DFT results

Compound & Symmetry & System & Theory & Remark & Result \\
\hline
bare Ir(111) & - & C atom (bonded to 2 H, C and S) of intact adsorbed EtSH, coverage 0.98 per nm² & PBEsol ΔSCF on r2SCAN+rVV10 geometries & its lab check passed, but had no case like this & C 1s BE (vs. E_F, one-point calibration to experiment) 284.87 eV \\
monoclinic HfO2 & P21/c, No. 14 & nitrogen-hydrogen pair (N_i–H_i), net spin 0 μB at charge +2 and 1 μB at charge +1, in a metastable form at charge +2 & HSE06 & one charge is never the lowest (negative U); one vibration describes it poorly; from an extrapolated curve; such barriers missed their lab check, and real ones can be far lower & classical electron trapping barrier from configuration-coordinate potential energy curves, defect charge +2 before capture 0.08 eV \\
adsorption structure of O3 on bare, non-hydroxylated β-Si3N4(0001) & - & coverage 0.67 per nm², intact & ωB97M-V//r2SCAN+rVV10 & not checked against measurements; the surface is metastable, as it has a lower form; at best metastable, as a reacted form is lower in r2SCAN+rVV10 & electronic adsorption energy ΔE_ads, exothermic negative -3.16 eV \\
gas-phase dissociative ionization e⁻ + Si(iPr)3 → Si(iPr)2 + iPr⁺ + 2 e⁻ & - & - & r2SCAN-D4//ωB97X-D3(BJ) & not checked against measurements & thermochemical threshold at 0 K 9.78 eV \\
an N dangling bond (backed by two Ga and one Al) with S in place of the N near the interface of Al2O3 on Al0.25Ga0.75N(0001) & - & 1.3 Å into the Al0.25Ga0.75N from interface 2, the N face, (000-1), of Al0.25Ga0.75N against Al2O3 & HSE06 & one site in one model; shallow levels aren't counted & stable charge state q for E_F anywhere in the Al0.25Ga0.75N band gap 0.00 e \\
zincblende AlP & F-43m, No. 216 & arsenic atom occupying an aluminum lattice site (As_Al), neutral, 1e20 defects/cm³ & PBEsol (partly with r2SCAN force constants) + T-matrix and Boltzmann transport & the same calculation in r2SCAN missed its lab check; from a small supercell, whose images affect the defect strongly & κ_ph at T = 200 K 46.1 W/m·K; κ_ph at T = 400 K 26.9 W/m·K; κ_ph at T = 600 K 19.2 W/m·K \\
the fifth transition state in the aqueous cleavage of the Ti-O bond of Ti(OH)3-OTi(OH)3 (a cluster model of TiO2) by HO2⁻ (keeping its O-O bond) & - & 3 further explicit waters, etchant at 1 mol/L, a path on which the metal first binds the new group; at this point: Ti-O breaks & B3LYP-D4/C-PCM & - & internuclear distance of the scissile Ti–O bond to the leaving group 2.774 Å; magnitude of the imaginary frequency ν‡ 96 cm-1 \\
gas-phase dissociative electron attachment e⁻ + P(tBu)Cl2 → P(tBu)Cl + Cl⁻ & - & - & r2SCAN-D4//ωB97X-D3(BJ) & not checked against measurements & thermochemical threshold at 0 K -0.14 eV \\